{"formula": "ZrMoSi₂C₄", "sg": "P3m1, #156", "case": "P3m1 order with 30% unlike pairs", "xc": "AM05", "remark": "doubtful: it includes the strain energy of another functional's geometry", "energy measured from that of the P3m1 ordering with an unlike-pair fraction of 40% [meV per atom]": -49.07}
{"formula": "In₄NP₂Sb", "sg": "P3m1, #156", "case": "P3m1 order with 10% unlike pairs", "xc": "MACE-MPA-0 (machine-learned potential)", "energy measured from that of the P3m1 ordering with an unlike-pair fraction of 40% [meV per atom]": -6.631}
{"formula": "NbMoSi₂C₄", "sg": "P3m1, #156", "case": "P3m1 order with 10% unlike pairs", "xc": "r2SCAN", "energy measured from that of the P3m1 ordering with an unlike-pair fraction of 40% [meV per atom]": -108.3}